DFT results

LiBaAsP6 (R3) | HSE06 | calculated Eg (direct): 2.82 eV
rhombohedral Bi2Te3 (R-3m) | r2SCAN+rVV10 | calculated smallest direct bandgap minus fundamental bandgap of an isolated layer: 0.20 eV | IP of the freestanding monolayer: 5.63 eV | ΔE_vac across an isolated layer: 0.00 eV | calculated band gap increase from bulk to freestanding monolayer: 0.61 eV | areal magnetization of an isolated monolayer: 0 μB per nm²
CePd4Al8 (I4/mmm, tetragonal) | PBE | highest magnetic moment on any atom: 0.70 Bohr magnetons | μ0M: 0.00 T | absolute value of the spin polarization at EF: 0.0 % | E(lowest non-FM order) − E(FM): -1 meV per magnetic atom
Na3La3Sn2Ge (Pmc21) | r²SCAN | magnetic moment: 0.00 μB/atom
Fe3V2O10 (P-1) | r2SCAN+U | magnetic moment: 0.00 μB/atom
Sr3Au (R-3, rhombohedral) | r²SCAN | highest magnetic moment on any atom: 0.01 Bohr magnetons | μ0M: 0.02 T | absolute value of the spin polarization at EF: 2 % | E(lowest non-FM order) − E(FM): 8 meV per magnetic atom
LiSrCa2 (F-43m, cubic) | PBE | crystal density: 1.77 g/cm³ | energy above the convex hull of competing phases: 91 meV per atom | atomization energy per atom: 1.68 eV atom⁻¹ | density of states at the Fermi level: 1.09 per eV per atom
Sr2GeTcO6 (P4/mmm, tetragonal) | r²SCAN | calculated electronic band gap: 0.00 eV